compound, system, functional, remark, core-level Al 2p3/2 binding-energy shift (relative to Al bonded to 3 C in gaseous AlEt3) [eV], initial-state part of the Al 2p3/2 shift (relative to Al bonded to 3 C in gaseous AlEt3) [eV], final-state (screening) part of the Al 2p3/2 shift (relative to Al bonded to 3 C in gaseous AlEt3) [eV]
bare alpha-Al2O3 (0001), "Al atom (bonded to 3 C, and to O and Al of the surface) of intact adsorbed AlEt3, 0.73 nm⁻² coverage", r2SCAN ΔSCF on r2SCAN+rVV10 geometries, "not checked against measurements; at best metastable, as a reacted form is lower", -0.55, 0.56, -1.11